First-principles data

Task: estimate the PBE+D3(BJ) result for a two-dimensional crystal of monoclinic HfSnS$_2$Se$_2$ in Pm, #6 (1 ML).
Answer: energy of cleavage 0.35 J m-2

Q: What does PBE+D3(BJ) give for a two-dimensional crystal of monoclinic MoReS$_2$Te$_2$ in Cm, #8 (1 ML)?
A: The energy of cleavage is 0.65 J m-2.

Task: estimate the rev-vdW-DF2 result for a two-dimensional crystal of orthorhombic VOCl in Pmmn, #59 (2L).
Answer: energy of cleavage 0.23 J m-2

Task: estimate the DFT-LDA result for a two-dimensional crystal of tetradymite-type Bi$_2$Se$_2$Te (1 ML).
Answer: energy of cleavage 0.32 J m-2

Q: What does rev-vdW-DF2 give for a two-dimensional crystal of trigonal Si$_3$H in P$\bar{3}$m1, #164 (2L)?
A: The energy of cleavage is 0.22 J m-2.

Q: What does PBE+D3 give for a two-dimensional crystal of 2H-SnS$_2$ (2L)?
A: The energy of cleavage is 0.29 J m-2.

Q: What does r2SCAN+D3(BJ) give for a sheet of Ta2PdSe6 in C2/m (1 layer)?
A: The energy of cleavage is 0.42 J m-2.

Q: What does PBE+D3(BJ) give for a two-dimensional crystal of monoclinic BiSb$_3$Se$_2$Te$_4$ in Pm, #6 (1 ML)?
A: The energy of cleavage is 0.44 J m-2.